1. Cu(111) (clean surface), reaction [C5HF6O2]* + HfCp(NMe2)3 → NMe2* + [C5HF6O2]Hf(C5H5)(NMe2)2* (HfCp(NMe2)3 = (cyclopentadienyl)tris(dimethylamido)hafnium) at a full inhibitor layer of hexafluoroacetylacetone (enol) (bound by Hhfac → C5HO2F6* + ½ H2; 2.7 per nm²), less one molecule per cell,, lateral cell area: 1.48 nm²: r2SCAN+rVV10 Bader charge of the reacting Cu atom at the transition state 0.21 e, Bader charge of the reacting O atom at the transition state -1.19 e, Bader charge of the reacting Hf atom at the transition state 2.40 e, Bader charge of the reacting N atom at the transition state -1.11 e